Crystal; Symmetry; Case; Method; Remark; Result
interstitial-type O defect near the boundary of a SiO2 layer on Si3N4; -; distance to interface 1 = 0.5 Å, in a-Si3N4, CN(Si) = 2 at q = +1, CN(Si) = 2 at q = -2; HISS; "one site in one model; the defect moves or rebonds away from this site; its depth differs with its charge; the same calculation in HSE06 missed its lab check"; "thermodynamic charge-state transition energy (0/-1) measured from the valence band top of amorphous Si3N4 2.10 eV; thermodynamic charge-state transition energy (-1/-2) measured from the valence band top of amorphous Si3N4 2.46 eV"
wurtzite GaN; P63mc; defect pair of a B substitutional on Ga and an interstitial Li atom (B_Ga–Li_i), ground-state configuration in each charge state; r²SCAN; not checked against measurements; "defect relaxation volume in charge state +1 at E_F = E_VBM -7.6 Å3; defect relaxation volume in charge state +1 at E_F = E_CBM -1.9 Å3; gradient of formation energy against tensile biaxial strain, (001) plane, charge +1, p-type limit (E_F at VBM) 124 meV/%; strain derivative of the defect formation energy for uniaxial stress along [100] (tensile strain positive), charge state +1, E_F at the VBM, minimum over defect orientations 33 meV/%; upper limit over orientations of the formation energy vs. tensile strain slope, uniaxial stress along [100], charge +1, Fermi energy at the valence band edge 46 meV/%"
a-Al2O3 slab with 7.2 surface OH per nm²; -; full inhibitor layer of imidazole (bound by imidazole → imidazole*), grafting density 1.8 molecules/nm², 1.11 nm² simulation cell; transition-state theory on ωB97M-V//r2SCAN+rVV10; "r2SCAN+rVV10 missed its lab check on layers' densities and losses; one more molecule would fit; one patch of a glass that a learned potential made; the slab has a lower form"; "lg(k_des/s⁻¹), molecular desorption, T = 150 °C 4.5; lg(k_des/s⁻¹), molecular desorption, T = 250 °C 7.0; lg(k_des/s⁻¹), molecular desorption, T = 350 °C 8.6; lg(k_des/s⁻¹), molecular desorption, T = 450 °C 9.8"
5-atom Al cluster on the clean buckled-dimer Ge(100)-p(2×2) surface; -; minimum-energy configuration found, non-reacted with the surface; r2SCAN+rVV10; "this method missed its lab check; an atom lies within the surface; a much lower form may have been missed; rests on an intact structure that is metastable against reacting with the surface; the flat form isn't level"; energy required to detach a single atom from the cluster onto the bare surface as an isolated adatom 0.87 eV